First-principles data

We ran r²SCAN on Au3SiBi (Pmn21, no. 31) and found that its electrons per atom (filled shells, Au 5d) is 9.6, its band centre from the Fermi level (filled shells, Au 5d) is -4.83 eV, its electrons per atom (filled shells, Si 3p) is 3.1, its band centre from the Fermi level (filled shells, Si 3p) is -4.04 eV, its electrons per atom (filled shells, Bi 6s) is 1.9 and its band centre from the Fermi level (filled shells, Bi 6s) is -11.02 eV.